First-principles data

We ran r²SCAN on Li4Al3NbO8 (space group R3m) and found that its magnetic moment per atom is 0.00 μ_B/atom.
We ran r2SCAN+rVV10 on KInBr2 (space group P21/m) and found that its magnetic moment per atom is 0.00 μ_B/atom.